First-principles data

Task: estimate the r²SCAN+D3(BJ) result for HfTiGe₂C₄ (space group P3m1).
Answer: enthalpy of formation 0.09 eV per atom

Task: estimate the PET-OMat-S (machine-learned potential) result for SrMg₂PtCd (space group I4mm).
Answer: enthalpy of formation -0.51 eV per atom

Q: What does GGA-PBEsol give for Ta₃Al₂Si₄ (space group C2)?
A: The enthalpy of formation is -0.47 eV per atom.

Task: estimate the DFT-LDA result for Mo2IrNi (space group Pmmm) (remark: doubtful: it includes the strain energy of another functional's geometry).
Answer: enthalpy of formation -0.15 eV per atom

Q: What does HSE give for Y₂Ni₂In (space group Immm)?
A: The enthalpy of formation is -0.53 eV per atom.

Task: estimate the DFT-LDA result for ordered Ti₂Ge₀.₅Si₀.₅ (space group I422).
Answer: enthalpy of formation -0.68 eV per atom

Task: estimate the GGA-PBEsol result for CrMo (space group Fd-3m).
Answer: enthalpy of formation 0.09 eV per atom

Q: What does HSE give for ordered HgSe₀.₈Te₀.₂ (space group R-3m)?
A: The enthalpy of formation is -0.09 eV per atom.